Calculated properties

According to transition-state theory on r2SCAN+rVV10, a lone Ru adatom on the Ir-alloyed W(110) surface, with Ir in 25% of top-layer sites (remark: not checked against measurements; the added element's arrangement is assumed) has a site-to-site jump frequency per path along the easiest direction at 25 °C of 6.7e-05 s⁻¹, a site-to-site jump frequency per path along the easiest direction at 100 °C of 0.13 s⁻¹, a site-to-site jump frequency per path along the easiest direction at 250 °C of 780 s⁻¹ and a site-to-site jump frequency per path along the easiest direction at 400 °C of 95000 s⁻¹. At the transition-state theory on PBEsol with r2SCAN+rVV10's prefactor level, an Ag adatom on Cu(111) (remark: the same calculation in r2SCAN+rVV10 missed its lab check on barriers; only a scale, as the barrier is under 3 kT) shows a site-to-site jump frequency per path along the easiest direction at 25 °C of 2.2e+11 s⁻¹, a site-to-site jump frequency per path along the easiest direction at 100 °C of 3.1e+11 s⁻¹, a site-to-site jump frequency per path along the easiest direction at 250 °C of 4.6e+11 s⁻¹ and a site-to-site jump frequency per path along the easiest direction at 400 °C of 5.8e+11 s⁻¹. According to transition-state theory on PBEsol with r2SCAN+rVV10's prefactor, a single Ru adatom on Ta(110) with Sn in a quarter of its top layer (remark: not checked against measurements; probably depends on the cell's size; the added element's arrangement is assumed) has a site-to-site jump frequency per path along the easiest direction at 25 °C of 3e-15 s⁻¹, a site-to-site jump frequency per path along the easiest direction at 100 °C of 7.7e-10 s⁻¹, a site-to-site jump frequency per path along the easiest direction at 250 °C of 0.0011 s⁻¹ and a site-to-site jump frequency per path along the easiest direction at 400 °C of 2.9 s⁻¹. At the transition-state theory on PBEsol with r2SCAN+rVV10's prefactor level, a single Ag adatom on bare AlN(10-10) (remark: the same calculation in r2SCAN+rVV10 missed its lab check on barriers) shows a site-to-site jump frequency per path along the easiest direction at 25 °C of 5.3e+08 s⁻¹, a site-to-site jump frequency per path along the easiest direction at 100 °C of 2.8e+09 s⁻¹, a site-to-site jump frequency per path along the easiest direction at 250 °C of 1.8e+10 s⁻¹ and a site-to-site jump frequency per path along the easiest direction at 400 °C of 5.3e+10 s⁻¹. At the transition-state theory on r2SCAN+rVV10 with PBEsol's prefactor level, a single Mo adatom on Ti(0001) (remark: this method missed its lab check on barriers; functionals disagree on its spin; only a scale, as the barrier is under 3 kT) shows a site-to-site jump frequency per path along the easiest direction at 25 °C of 2.2e+11 s⁻¹, a site-to-site jump frequency per path along the easiest direction at 100 °C of 3.4e+11 s⁻¹, a site-to-site jump frequency per path along the easiest direction at 250 °C of 5.4e+11 s⁻¹ and a site-to-site jump frequency per path along the easiest direction at 400 °C of 7e+11 s⁻¹. At the transition-state theory on HSE06//r2SCAN+rVV10 with r2SCAN+rVV10's prefactor level, an isolated Cu atom on Cl–Si(111) with one Cl bonded to every outermost Si atom (remark: the same calculation in r2SCAN+rVV10 missed its lab check on barriers; the program warned about an electronic state; may depend on the cell and k-mesh) shows a site-to-site jump frequency per path along the easiest direction at 25 °C of 4.3e+09 s⁻¹, a site-to-site jump frequency per path along the easiest direction at 100 °C of 1.4e+10 s⁻¹ and a site-to-site jump frequency per path along the easiest direction at 250 °C of 5.7e+10 s⁻¹. According to transition-state theory on rev-vdW-DF2 with r2SCAN+rVV10's prefactor, a single Zn adatom on bare TiN(100) (remark: the same calculation in r2SCAN+rVV10 missed its lab check on barriers; the program warned about an electronic state; only a scale, as the barrier is under 3 kT) has a site-to-site jump frequency per path along the easiest direction at 25 °C of 2.6e+11 s⁻¹, a site-to-site jump frequency per path along the easiest direction at 100 °C of 3.3e+11 s⁻¹, a site-to-site jump frequency per path along the easiest direction at 250 °C of 4.2e+11 s⁻¹ and a site-to-site jump frequency per path along the easiest direction at 400 °C of 4.8e+11 s⁻¹. According to transition-state theory on RPBE with PBEsol's prefactor, one Rh adatom on Rh(111) with substitutional Pt at x = 0.25 in the first atomic layer (remark: not checked against measurements; functionals disagree on its spin; the added element's arrangement is assumed) has a site-to-site jump frequency per path along the easiest direction at 25 °C of 1.6e+09 s⁻¹, a site-to-site jump frequency per path along the easiest direction at 100 °C of 6.8e+09 s⁻¹, a site-to-site jump frequency per path along the easiest direction at 250 °C of 3.4e+10 s⁻¹ and a site-to-site jump frequency per path along the easiest direction at 400 °C of 8.5e+10 s⁻¹. According to transition-state theory on RPBE with r2SCAN+rVV10's prefactor, one W adatom on the Ir(111) surface biaxially compressed by 3% (remark: not checked against measurements) has a site-to-site jump frequency per path along the easiest direction at 25 °C of 730 s⁻¹, a site-to-site jump frequency per path along the easiest direction at 100 °C of 63000 s⁻¹, a site-to-site jump frequency per path along the easiest direction at 250 °C of 1e+07 s⁻¹ and a site-to-site jump frequency per path along the easiest direction at 400 °C of 1.7e+08 s⁻¹. According to transition-state theory on r2SCAN+rVV10, one Mo atom adsorbed on Ru(0001) containing 25 at.% Mo in the topmost layer (remark: not checked against measurements; the added element's arrangement is assumed) has a site-to-site jump frequency per path along the easiest direction at 25 °C of 4.9e-05 s⁻¹, a site-to-site jump frequency per path along the easiest direction at 100 °C of 0.12 s⁻¹, a site-to-site jump frequency per path along the easiest direction at 250 °C of 890 s⁻¹ and a site-to-site jump frequency per path along the easiest direction at 400 °C of 120000 s⁻¹. According to transition-state theory on PBEsol with r2SCAN+rVV10's prefactor, a single W adatom on Pt(111) (remark: the same calculation in r2SCAN+rVV10 missed its lab check on barriers) has a site-to-site jump frequency per path along the easiest direction at 25 °C of 370000 s⁻¹, a site-to-site jump frequency per path along the easiest direction at 100 °C of 9.7e+06 s⁻¹, a site-to-site jump frequency per path along the easiest direction at 250 °C of 4.1e+08 s⁻¹ and a site-to-site jump frequency per path along the easiest direction at 400 °C of 3.2e+09 s⁻¹. According to transition-state theory on RPBE, a lone Mo adatom on the W-alloyed Co(0001) surface, with W in 25% of top-layer sites (remark: not checked against measurements; the added element's arrangement is assumed) has a site-to-site jump frequency per path along the easiest direction at 25 °C of 1600 s⁻¹, a site-to-site jump frequency per path along the easiest direction at 100 °C of 120000 s⁻¹, a site-to-site jump frequency per path along the easiest direction at 250 °C of 1.6e+07 s⁻¹ and a site-to-site jump frequency per path along the easiest direction at 400 °C of 2.5e+08 s⁻¹.